First-principles data

| compound | symmetry | system | functional | bulk modulus B0 [GPa] | measured |
|---|---|---|---|---|---|
| Sn₃PtS₈ | R3̄m, No. 166 | - | PBE | 40 | - |
| SiGe | P-3m1 | on the lattice of SiSn | GFN1-xTB (tight binding) | 44 | - |
| Ti₂VTa₂C₅ | R3̄m, No. 166 | - | PET-OMAD-S (machine-learned potential) | 273 | - |
| ordered Ga₀.₅Al₀.₅P | P3m1, No. 156 | on the lattice of GaAlAs2 | SevenNet-l3i5+D3(BJ) (machine-learned potential) | 45 | - |
| Cs3SbAsCl9 | P3m1 | - | PET-OMat-S (machine-learned potential) | 10 | - |
| TiMoN2 | P-6m2 | - | PET-OMat-S (machine-learned potential) | 292 | - |
| NaCoCl₃ | Cmcm, No. 63 | - | MACE-MPA-0 (machine-learned potential) | 37 | - |
| Pd₅NiTe₆ | P3̄m1, No. 164 | - | PET-OMat-S (machine-learned potential) | 90 | - |
| C | Fd3̄m, No. 227 | - | PET-OMat-S (machine-learned potential) | 424 | bulk modulus = 442 GPa (diamond, isothermal) |
| Pb2ZrSnO6 | P4/mmm | - | MACE-MPA-0 (machine-learned potential) | 154 | - |
| CoRu | P63/mmc | - | BLYP | 222 | - |
| RuSe2 | P63/mmc | - | LDA | 64 | - |
| ordered Sn₀.₁₂₅Si₀.₈₇₅C | Pm, No. 6 | - | PBE | 198 | - |
| PdFePtNi₉ | P4mm, No. 99 | - | MACE-MPA-0 (machine-learned potential) | 205 | - |
| BAlAsSb | Pmm2, No. 25 | - | MACE-MPA-0 (machine-learned potential) | 79 | - |
| ordered InP₀.₂As₀.₈ | I4̄, No. 82 | - | MACE-MPA-0 (machine-learned potential) | 57 | - |